First-principles data

formula & case & method & remark & result \\
\hline
amorphous InGaZnO4 of low density (4.75 g/cm³) & O atom (bonded to 2 Ga and 1 Zn; 3.74 Å from the defect) at interstitial H (charge -1; as a hydroxyl; nearest metals Zn at 2.5 Å, In at 2.7 Å, In at 2.7 Å, Ga at 2.9 Å and Ga at 3.6 Å) & LAK on r²SCAN geometries & such values missed their lab check; a learned potential made the glass; it may ionize in a larger cell; metals trap two of the electrons, and in HSE06 such forms are almost never as stable as charge +1 & quadrupole coupling C_Q of ¹⁷O 3.78 MHz \\
Mo(110)-(2×1) with 0.5 ML of O in threefold hollow sites & C atom (bonded to 3 H and Hf, and to 2 Mo of the surface) of intact adsorbed HfCp2Me2, coverage 0.89 per nm² & r²SCAN ΔSCF on r²SCAN+rVV10 geometries & not checked against measurements; at best metastable, as a reacted form is lower & core-level C 1s binding-energy shift (relative to C bonded to 3 H and Hf in gaseous HfCp2Me2, after adding the adsorbate-free surface's work function) 1.18 eV; initial-state part of the C 1s shift (relative to C bonded to 3 H and Hf in gaseous HfCp2Me2, after adding the adsorbate-free surface's work function) 3.57 eV; final-state (screening) part of the C 1s shift (relative to C bonded to 3 H and Hf in gaseous HfCp2Me2, after adding the adsorbate-free surface's work function) -2.39 eV \\
Al(CH3CH(CH2)CH3)Cl2* on Al-terminated RuAl(100) & - & rev-vdW-DF2 & this method missed its lab check on binding energies & harmonic free energy of adsorption at 10 Pa (200 °C) -0.92 eV; harmonic free energy of adsorption at 10 Pa (300 °C) -0.63 eV; harmonic free energy of adsorption at 10 Pa (400 °C) -0.34 eV \\
Al(CH3CH(CH2)CH3)(Me-amd)(ads) → Al(CH3CH(CH2)CH3)(ads) + Me-amd(ads) on IrAl(110) (Al/Ir termination) & Me-amd: N,N'-dimethylacetamidinate & optB88-vdW//rev-vdW-DF2 & the same calculation in rev-vdW-DF2 missed its lab check & activation barrier from the adsorbed reactant 0.78 eV \\
bare Si(100) slab with p(2×2) dimer buckling & surface Si atom (bonded to 4 Si; 1.5 Å below the surface's top heavy atom; one of 8 alike) & r²SCAN+rVV10 & - & shortest bond length Si-Si 2.33 Å; longest bond length Si-Si 2.39 Å \\
adsorbed CO on the clean (001) surface of C54-TiSi2 & coverage 0.64 per nm², intact & optB88-vdW & the thin slab distorts; the surface is metastable, as it has a lower form & shortest bond from adsorbate O to surface Ti 1.97 Å \\
the gas-phase dissociative ionization e⁻ + MnH(CO)5 → MnH(CO)4⁺ + CO + 2 e⁻ & - & PBE0-D3(BJ)//ωB97X-D3(BJ) & not checked against measurements; a ground state's spin is unsure & thermochemical threshold energy at 0 K 10.00 eV \\
amorphous In-Ga-Zn-O (In:Ga:Zn = 4:2:3) & O atom (bonded to 2 In and 2 Zn; 2.80 Å from the defect) at an O vacancy (charge +2; the missing O was bonded to 2 In, 1 Ga and 1 Zn; nearest metals Ga at 2.0 Å, In at 2.1 Å, In at 2.5 Å, Zn at 2.6 Å and Zn at 3.2 Å) & LAK on r²SCAN geometries & such values missed their lab check; a learned potential made the glass & quadrupole coupling C_Q of ¹⁷O 3.11 MHz \\
free-standing rutile (P42/mnm) TiO2(001) slab with 3 cation layers & bare, held to its symmetry & one-shot HSE06 on r²SCAN+rVV10 orbitals and geometries & not checked against measurements; these methods wrongly put other TiO2 phases below rutile; keeps its phase only while its symmetry is held & energy relative to the bulk rutile (P42/mnm) phase 1880.8 meV per cation \\
polar orthorhombic Hf0.5Zr0.5O2 (space group Pca2_1) with 6.25% of the cations replaced by La and 6.25% by Ta & (001) film at 0% biaxial strain, one quasi-random Hf14Zr14La2Ta2O64 cell & r²SCAN+rVV10 & not checked against measurements & mean static permittivity (at fixed strain) 24.9; static permittivity normal to the film (at fixed strain) 26.0; mean optical permittivity 4.93; static permittivity along the long axis a (at fixed strain) 21.5; static permittivity along b (at fixed strain) 27.3; static permittivity along the polar axis c (at fixed strain) 26.0 \\
zinc-blende indium arsenide & Bi-on-As substitution & DD-RSH-CAM & this charge state isn't settled & distance from the Bi atom to its nearest neighbour, In (charge +1) 2.81 Å; displacement of the Bi atom from the lattice site (charge +1) 0.02 Å \\
reaction IrO2I(g) + e⁻ → IrO2⁻(g) + I(g) & - & PBE0-D3(BJ)//ωB97X-D3(BJ) & not checked against measurements & thermochemical threshold energy at 0 K -0.83 eV \\
(-111) facet of monoclinic HfO2 hydroxylated to 2.3 terminal and 2.3 bridging OH sites per nm² & band of the O-H stretch of hydrogen-bonded OH bonded to two Hf (one mode per cell) at the reacting site before the step O-H* + SiMe3Cl → O-SiMe3* + HCl, 1.3 nm² cell & rev-vdW-DF2 & - & mean length of the stretching bonds 1.012 Å \\
the gas-phase abstraction Pt(CH3)2(cod) + CH3 → Pt(cyclo[CH2CH2CHCHCH2CHCHCH])(CH3)2 + CH4 & cod: 1,5-cyclooctadiene & transition-state theory with Eckart tunneling on ωB97M-V//ωB97X-D3(BJ) & not checked against measurements & log10 of the reaction probability per collision (100 °C, high-pressure limit) -8.0; log10 of the reaction probability per collision (200 °C, high-pressure limit) -7.3; log10 of the reaction probability per collision (300 °C, high-pressure limit) -6.7; log10 of the reaction probability per collision (400 °C, high-pressure limit) -6.3 \\
polar orthorhombic (space group No. 29) Hf0.5Zr0.5O2 co-substituted with Y (12.5% of cation sites) and Ti (6.25% of cation sites) plus compensating O-site vacancies (3.12% of O sites) & stress-free, one quasi-random Hf13Zr13Y4Ti2O62 cell & r²SCAN+rVV10 & - & volume per cation site 33.78 Å³; mean polar displacement of the anions from their fluorite sites 0.213 Å \\
surface decomposition of SiBrN(CH3)2* to SiN(CH3)2* + Br* on the Si termination of TaSi2(10-12) & - & harmonic transition-state theory on rev-vdW-DF2 & this method missed its lab check on barriers & log10 of the forward rate constant in s⁻¹ (200 °C) 7.1; log10 of the forward rate constant in s⁻¹ (300 °C) 8.2; log10 of the forward rate constant in s⁻¹ (400 °C) 9.0; log10 of the backward rate constant in s⁻¹ (300 °C, per site at unit coverages) 5.2 \\
SiF3I/CoSi(100) with mixed Co/Si termination & - & rev-vdW-DF2 & this method missed its lab check & adsorption energy (negative if bound) -0.74 eV; formation energy (against HF(g), SiH4(g), HI(g) and H2(g)) -5.16 eV \\
bare TiN(100) & reaction MoCl5 → MoCl4* + Cl* at a full inhibitor layer of aniline (bound by aniline → C6H6N* + ½ H2; 4.5 per nm²), less one molecule per cell,, 1.78 nm² cell & r²SCAN+rVV10 & not checked against measurements; from a constrained structure, not a true saddle; the top may be a constrained point on the way into the layer & transition-state energy (relative to the separated reactants) -1.36 eV; shift of the transition-state energy by the inhibitor (inhibited less uninhibited surface, each at its best site) 4.27 eV \\
bare Ru(0001) & reaction MoCl5 → MoCl4* + Cl* at a full inhibitor layer of butylphosphonic acid (bound by BuPO3H2 → PC4H10O3* + ½ H2; 5.7 per nm²), 1.57 nm² cell, gas at 10 Pa & transition-state theory on optB88-vdW//r²SCAN+rVV10 & not checked against measurements; each molecule is taken to wait as the bound ion; from a constrained structure, not a true saddle; the adsorbed precursor is ionized, so this holds only at about one per cell; the inhibitors move aside, over an unknown barrier; the reference layer relaxed to a lower form; with estimated vibrations & log10 of the rate constant of the reaction from the adsorbed state in s⁻¹ (400 °C) -34.0 \\
wurtzite AlN alloyed with Sc at 41.7% of the cation sites & (0001) film at 0% biaxial strain, one quasi-random Al28Sc20N48 cell, lowest unconstrained path found for polarization reversal in 48 formula units & r²SCAN+rVV10 & not checked against measurements & switching barrier 56.4 meV per formula unit \\
amorphous In-Ga-Zn-O (In:Ga:Zn = 2:2:1) & O atom (neighbours Ga at 1.83 Å (which has 4 O), In at 2.20 Å (6 O), In at 2.27 Å (6 O); H at 2.10 Å; 2.1 Å from the defect) at interstitial H (charge 0; as H on metal; nearest metals In at 2.3 Å, Ga at 2.3 Å, In at 2.4 Å, Ga at 2.4 Å and Ga at 2.9 Å) & LAK on r²SCAN geometries & a learned potential made the glass; this form is never the stable one in HSE06 & net s spin on the atom (in its PAW sphere) 0.008 electrons; net p spin on the atom (in its PAW sphere) 0.119 electrons \\
amorphous SiO2 with 4.1×10¹⁴ OH/cm² & reaction [C7H17NO2Si]H* + Ru(EtCp)2 → [C7H17NO2Si]Ru(EtCp)* + EtCpH (Ru(EtCp)2 = bis(ethylcyclopentadienyl)ruthenium) at a full inhibitor layer of (3-aminopropyl)triethoxysilane (bound by APTES + H* → SiC7H18NO2* + C2H6O; 1.4 per nm²), less one molecule per cell,, 1.45 nm² cell & r²SCAN+rVV10 & not checked against measurements; one patch of a glass that a learned potential made; other bonds change too; the slab has a lower form & reaction energy (from the separated reactants to the adsorbed products) 0.53 eV \\
gas-phase dissociative electron attachment e⁻ + BMe2(OH) → BMe(OH)⁻ + CH3 & - & CCSD(T)//ωB97X-D3(BJ) & not checked against measurements & thermochemical threshold energy at 0 K 4.14 eV \\
Rh/1T-PtSe2 monolayer with one upper-face Se monovacancy (one Rh atom, no substrate) & - & RPBE on r²SCAN+rVV10 geometries & the same calculation in r2SCAN+rVV10 missed its lab check; a lower state that displaces an atom of the sheet isn't counted & binding energy (at its deepest site, against the free atom, positive if bound) 3.90 eV; energy relative to an adatom on the pristine sheet (at its deepest site) -1.41 eV \\